Calculated properties

r2SCAN ΔSCF on r2SCAN+rVV10 geometries predicts that a surface Hf atom (bonded to 3 O and 4 F, and to N of the adsorbate; 2.2 Å below the adsorbate-free surface's top heavy atom) beside intact adsorbed N2H4 on fluorinated monoclinic HfO2(-111), with 18.3 F per nm² (coverage 0.76 per nm²) (remark: its lab check passed, but had no case like this; the surface is metastable, as it has a lower form; its calibration, in a metal, may not carry over; a bond of the surface opens; less sure for a transition metal in a compound) has a Hf 4f7/2 binding energy (referenced to the vacuum level of the adsorbate-free surface, calibrated to one measured line) of 24.68 eV.